Computed values

Within DFT-r2SCAN, orthorhombic Ba3TeO4Cl2 (Amm2, orthorhombic) is found to have a calculated density of 4.84 g/cm3, an energy relative to competing phases of 35 meV/atom and an E_coh of 4.76 eV per atom.

tetragonal H2SiO (P-4, tetragonal) was studied in r2SCAN+D4, where its calculated density equals 1.46 g/cm3 and its energy relative to competing phases equals 69 meV/atom.

Within r2SCAN+rVV10, trigonal BaMn2As2 (P-3m1, trigonal) is found to have a calculated density of 5.34 g/cm3, an energy relative to competing phases of 92 meV/atom and an E_coh of 3.96 eV per atom.

Within DFT-r2SCAN, tetragonal MnRhN (P4/mmm, tetragonal) is found to have a calculated density of 8.62 g/cm3, an E_coh of 4.83 eV per atom and a density of states at the Fermi energy of 0.442 per eV per atom.

Zr2N (P-3m1) (no spin) was studied in rev-vdW-DF2, where its calculated density equals 6.71 g/cm3 and its density of states at the Fermi energy equals 1.21 per eV per atom.

Within DFT-r2SCAN, CdPa2O6 (I41/amd) is found to have a calculated density of 7.10 g/cm3 and an E_coh of 6.60 eV per atom.

Within DFT-r2SCAN, NaCl-type BaS is found to have a calculated density of 4.24 g/cm3 and an E_coh of 4.92 eV per atom. Experimentally, it has a density of 4.25 g/cm³ (given as specific gravity) and a cohesive energy of 918 kJ/mol (heats of formation).

Within DFT-r2SCAN, VBN2 (C2/m) is found to have a calculated density of 3.75 g/cm3, an energy relative to competing phases of 481 meV/atom and an E_coh of 6.00 eV per atom.

AgTe2I (P21/c) was studied in r2SCAN+D3, where its calculated density equals 6.03 g/cm3 and its energy relative to competing phases equals -6 meV/atom.

cubic Sr2AuSb (Fm-3m, cubic) was studied in DFT-r2SCAN, where its calculated density equals 6.68 g/cm3, its energy relative to competing phases equals 18 meV/atom and its E_coh equals 3.46 eV per atom.

Within r2SCAN+rVV10, CaCd2ZnPo4 (I-42m) is found to have a calculated density of 6.38 g/cm3 and an E_coh of 2.56 eV per atom.

Within r2SCAN+U+rVV10, trigonal LiCoWCl6 (P321, trigonal) is found to have a calculated density of 4.09 g/cm3 and an energy relative to competing phases of 44 meV/atom.